Computed values

Within HSE06 on r2SCAN+rVV10 geometries, Hf0.5Zr0.5O2 (Pca2₁) (coherent with the (001) plane of the polar phase at -3% biaxial strain, in its own most stable orientation, one SQS supercell (Hf16Zr16O64)) (remark: not checked against measurements) is found to have a computed band gap of 5.7 eV. Within r2SCAN+rVV10, a (001) superlattice of rock-salt MgO and BeO (1 and 1 cation planes in turn, stress-free, space group P21) (remark: not checked against measurements; the rock-salt cell is probably only metastable) is found to have a computed band gap of 5.6 eV. m-phase HfO2 (P21/c) with a titanium content of 6.25% of all cations (coherent with the (001) plane of the polar phase at -3% biaxial strain, in its own most stable orientation, one SQS supercell (Hf30Ti2O64)) was studied in PBEsol (remark: not checked against measurements), where its computed band gap (counting any defect levels) equals 3.1 eV. Within HSE06 on r2SCAN+rVV10 geometries, t-Hf0.5Zr0.5O2:La (P42/nmc) with 12.5% La on the cation sublattice and 3.12% charge-compensating V_O on the O sublattice (fully relaxed, single Hf14Zr14La4O62 SQS) (remark: not checked against measurements; the tetragonal cell is distorted, and is tetragonal only on average) is found to have a computed band gap (counting any defect levels) of 5.5 eV. Y-doped zinc-blende Al0.67Sc0.33N (12.5% of cations replaced) (fully relaxed, single Al26Sc16Y6N48 SQS) was studied in HSE06 on r2SCAN+rVV10 geometries (remark: this method missed its lab check), where its computed band gap (counting any defect levels) equals 3.6 eV. Within DD-PBE0 on r2SCAN+rVV10 geometries, perovskite SrTiO3 with 1 Sr replaced by La and 1 Ti by Al in a supercell of 4 formula units (lowest-energy configuration found, (001) film coherently strained to SrRuO3, space group P1) (remark: not checked against measurements; for one orientation of the dopants) is found to have a computed band gap of 3.5 eV. Within LDA, Ca and Ge co-doped wurtzite GaN (25% and 25% of cation sites, respectively) (fully relaxed, single Ga24Ca12Ge12N48 SQS) (remark: the same calculation in HSE06 missed its lab check) is found to have a computed band gap (counting any defect levels) of 0.8 eV. Within PBEsol, polar orthorhombic (Pca21) Hf0.5Zr0.5O2 with Ge on 3.12% of the cation sites (stress-free, one quasi-random Zr16Hf15GeO64 cell) (remark: not checked against measurements) is found to have a computed band gap (counting any defect levels) of 3.7 eV.